Simulation summary

Task: estimate the r2SCAN result for the tetragonal Fe<sub>13</sub>Rh<sub>3</sub>(2 1 0) surface (P4/mmm, #123).
Answer: specific surface energy 2.54 J/m^2

Task: estimate the PET-OMat corrected by r2SCAN+U result for monoclinic As<sub>2</sub>Co<sub>3</sub>O<sub>8</sub> (P2<sub>1</sub>/c, #14).
Answer: max(α<sub>a</sub>, α<sub>b</sub>, α<sub>c</sub>) − min(α<sub>a</sub>, α<sub>b</sub>, α<sub>c</sub>) for 300–1200 K (MD, DFT-corrected potential) 6.1 ppm/K and magnitude of the mean linear thermal expansion coefficient from 300 to 1200 K 13.1 ppm/K

Task: estimate the PBEsol result for the tetragonal CaGe<sub>2</sub>Ni<sub>2</sub>(1 0 2) surface (I4/mmm, #139) (spin polarisation off).
Answer: specific surface energy 1.26 J/m^2

Q: What does r2SCAN give for orthorhombic HfMoN<sub>2</sub> (Pnma, #62)?
A: The K<sub>0</sub> is 306 GPa.

Task: estimate the HSE06 result for monoclinic Mg<sub>2</sub>N<sub>3</sub>Nb (C2/c, #15).
Answer: theoretical minimum vertical gap between the valence and conduction bands 3.02 eV

Q: What does r2SCAN give for monoclinic NaOTl (C2/m, #12)?
A: The formation energy from the elements is -1.04 eV/atom.

Task: estimate the r2SCAN result for orthorhombic Al<sub>15</sub>Rh<sub>7</sub>Ti<sub>8</sub> (Imm2, #44).
Answer: ρ 5.58 g cm⁻³, formation energy ΔE<sub>cp</sub> relative to the most competing phases -48 meV per atom, crystal binding energy relative to isolated atoms 5.15 eV/atom and DOS at the Fermi level 0.54 per eV per atom

Q: What does r2SCAN+DMFT at 600 K with a fixed double counting give for Fe5Al6 (Immm)?
A: The magnetic-ion share of the DMFT DOS at the gap edge where that share is smaller (0 if gapless or if a wide band sets the gap) is 0.00 %.

Q: What does r2SCAN give for monoclinic MnNaO<sub>2</sub>?
A: The ρ is 4.26 g cm⁻³, the formation energy ΔE<sub>cp</sub> relative to the most competing phases is -66 meV per atom and the crystal binding energy relative to isolated atoms is 4.57 eV/atom.
As measured, MnNaO2 (β, Pmmn) has a density of 4.2 g/cm³.

Q: What does r2SCAN give for ilmenite-type CaO<sub>3</sub>Sn?
A: The formation energy from the elements is -2.49 eV/atom.

Task: estimate the r2SCAN result for Cr2Rh5 (C2/c).
Answer: mean atomic volume 13.6 Å3/atom

Q: What does r2SCAN give for tetragonal BCr?
A: The critical shear strain γ<sub>c</sub> at peak stress is 20 % and the theoretical shear strength of the (001) planes in the a direction is 37.4 GPa.

Q: What does HSE06 give for GaPSe$_2$S$_2$ (P222, no. 16)?
A: The magnetic moment per atom is 0.00 μ_B/atom.

Task: estimate the r2SCAN result for Li6MgGa2 (R-3m).
Answer: formation energy from the elements -0.20 eV/atom

Q: What does PBEsol+DMFT at 600 K with a fixed double counting, paramagnetic give for cubic Al<sub>16</sub>Fe<sub>7</sub>Ti<sub>6</sub> (Fm-3m, #225)?
A: The energy gap from paramagnetic DMFT is 0.0 eV, the DMFT quasiparticle mass enhancement m*/m<sub>b</sub> is 1.57, the Sommerfeld coefficient γ per formula unit from DMFT is 129.3 mJ/(mol K²), the largest unscreened (instantaneous) local moment along one axis within DMFT is 1.79 Bohr magnetons and the long-time μ<sub>loc</sub> (DMFT) is 0.62 Bohr magnetons.

Q: What does r2SCAN give for monoclinic C<sub>6</sub>TaTi<sub>5</sub> (C2/m, #12)?
A: The theoretical E<sub>g</sub> is 0.00 eV.